Computed values

monoclinic MgZn5O6 in Cm, No. 8 (+3.6% strain along [001], no Poisson relaxation) was studied in GGA-PBE, where its calculated bandgap energy equals 1.0 eV.
Within GW (G₀W₀@PBE), rutile GeO2 in P42/mnm, No. 136 (ε_biax = +1.2% in the (001) plane) is found to have a calculated bandgap energy of 3.5 eV. Measurements on unstrained GeO2 (rutile, P42/mnm) find an optical gap of 5.35 eV (direct-allowed transition).
Within PBE0, Mo2SeTe3 in P3m1 (+1.6% uniaxial strain along [0001]) (remark: doubtful: the pseudopotential, basis or grid may have caused an error) is found to have a calculated bandgap energy of 1.8 eV.
monoclinic ordered Sn0.375Si0.125Ge0.5 in Cm, No. 8 (ε_biax = +0.5% in the (001) plane) was studied in GGA-PBE, where its calculated bandgap energy equals 0.0 eV.